Relaxed structures from a DFT study of an ordered monolayer of the alcohol C18H38O (R-OH → RO* + ½ H2, R = octadecyl) on bare Au(111)

They can include metastable forms, forms that only their symmetry keeps from distorting, and reference structures, such as a clean host or a free molecule. Many lattices were held, and may come from another functional. Learned potentials proposed many of the starting structures, and made any amorphous part.

A slab (28 Au, 36 C, 74 H and 2 O atoms), relaxed in rev-vdW-DF2 with the first 14 atoms held:
140
Lattice="-2.8994 10.0437 0 -4.3491 -2.5109 0 0 0 48" pbc="T T F"
Au -4.349 -0.837 1
Au -1.45 -0.837 1
Au -2.899 1.674 1
Au -4.349 4.185 1
Au -1.45 4.185 1
Au -5.799 6.696 1
Au -2.899 6.696 1
Au -2.899 -1.674 3.367
Au -4.349 0.837 3.367
Au -1.45 0.837 3.367
Au -5.799 3.348 3.367
Au -2.899 3.348 3.367
Au -4.349 5.859 3.367
Au -2.899 8.37 3.367
Au -2.882 5.042 5.745
Au -5.79 5.062 5.732
Au -2.864 0.024 5.764
Au -0.014 0.025 5.766
Au -4.358 2.527 5.768
Au -1.447 2.566 5.754
Au -4.368 7.562 5.776
Au -4.328 -0.722 8.105
Au -4.343 4.252 8.135
Au -5.728 6.782 8.146
Au -2.878 6.775 8.087
Au -2.873 1.753 8.155
Au -1.452 4.265 8.207
Au -1.486 -0.727 8.257
O -7.005 6.905 9.949
O -1.647 4.571 10.285
H -2.227 1.835 10.512
H -3.171 6.749 10.52
H -4.503 0.673 10.784
H -5.584 5.761 10.957
C -1.127 3.585 11.146
C -6.623 6.123 11.082
C -2.07 2.425 11.448
C -3.172 7.447 11.393
H -4.214 7.793 11.534
H -3.061 2.821 11.734
H -6.625 6.809 11.958
H -2.563 -0.316 12.111
H -5.254 1.599 12.104
H -0.523 1.124 12.201
H -3.689 4.84 12.251
H -5.991 3.799 12.388
C -1.497 1.523 12.541
C -2.651 6.696 12.622
C -2.401 0.368 12.968
C -3.534 5.542 13.092
H -3.399 0.762 13.238
H -1.278 2.146 13.432
H -4.534 5.926 13.368
H -2.522 7.413 13.458
H -5.808 7.792 13.816
H -3.737 9.231 13.892
H -3.972 2.926 13.977
H -1.929 4.416 14.011
C -1.833 -0.407 14.157
C -2.931 4.798 14.285
C -2.728 -1.543 14.647
C -3.784 3.642 14.801
H -3.723 -1.14 14.919
H -1.654 0.299 14.993
H -4.78 4.02 15.103
H -2.755 5.516 15.112
H -6.118 5.898 15.511
H -4.047 7.343 15.562
H -4.169 1.023 15.685
H -2.144 2.53 15.67
C -5.04 7.746 15.839
C -3.141 2.904 15.975
C -5.924 6.606 16.342
C -3.976 1.743 16.506
H -6.915 7.005 16.632
H -4.855 8.457 16.667
H -4.971 2.116 16.819
H -2.95 3.622 16.798
H -4.325 5.449 17.223
H -2.035 6.504 17.204
H -4.347 -0.87 17.401
H -2.323 0.639 17.364
C -5.314 5.847 17.519
C -3.318 1.013 17.676
C -6.184 4.701 18.032
C -4.15 -0.147 18.218
H -5.116 6.554 18.348
H -2.826 7.605 18.336
H -3.121 1.734 18.494
H -0.794 2.74 18.531
H -4.564 3.558 18.893
H -2.255 4.592 18.902
H -2.495 -1.247 19.077
H -3.074 9.801 19.119
C -5.553 3.948 19.202
C -3.49 -0.873 19.389
C -2.057 5.306 19.726
C -4.322 -2.032 19.934
H -5.35 4.657 20.028
H -3.05 5.69 20.034
H -3.292 -0.149 20.205
H -0.963 0.857 20.252
H -4.77 1.671 20.585
H -2.454 2.69 20.61
H -5.564 6.908 20.786
H -3.24 7.914 20.845
C -1.412 4.565 20.896
C -6.556 7.286 21.102
C -2.255 3.409 21.43
H -5.561 2.77 21.717
H -3.248 3.789 21.742
C -3.04 8.642 21.655
H -6.353 8.011 21.915
H -4.032 9.022 21.966
H -4.961 -0.22 22.283
H -2.638 0.795 22.338
H -5.737 5.033 22.521
C -1.6 2.676 22.6
H -3.402 6.032 22.573
C -2.382 7.922 22.831
C -2.438 1.523 23.149
H -1.394 3.397 23.414
C -3.216 6.767 23.381
H -3.431 1.903 23.461
H -6.534 6.138 23.644
H -4.212 7.144 23.68
H -0.779 0.442 24.01
H -2.809 -1.1 24.061
C -1.775 0.803 24.324
H -5.92 3.172 24.271
H -3.602 4.154 24.332
C -2.567 6.059 24.57
C -2.602 -0.365 24.857
H -1.593 1.531 25.136
C -3.412 4.909 25.113
H -3.574 -0.02 25.245
H -2.383 6.796 25.373
H -4.391 5.27 25.464
H -2.082 -0.894 25.672
H -2.917 4.401 25.956
